Simulation summary

| crystal | case | method | remark | e33 [C m⁻²] | e31 [C m⁻²] | e32 [C m⁻²] | e15 [C m⁻²] | e24 [C m⁻²] |
|---|---|---|---|---|---|---|---|---|
| Pca2₁ ZrO2 with Si on 3.12% and Ce on 3.12% of the cation sites | zero stress, single Zr30SiCeO64 SQS, single domain, axis 1 ∥ long axis, axis 3 ∥ P (fluorite reference) | PBEsol | not checked against measurements | -1.72 | -1.72 | -1.85 | -0.29 | 0.95 |